- hafnium nitride Hf3N2 (R-3c): PBEsol formation energy -1.61 eV/atom
- Zr2Ir6B (Fm-3m): WC density of states within about 0.4 eV of the Fermi level 0.388 states/eV per atom
- GeAs2Te4 (R-3m), Tl substituting for Ge, 1 in 4: rev-vdW-DF2 substitution energy 0.07 eV
- Sc2HfIr2 (P-3m1), (11-20) surface, 6.7 Å film: r2SCAN+SOC (remark: doubtful: it includes the strain energy of another functional's geometry) surface energy 1.82 J/m2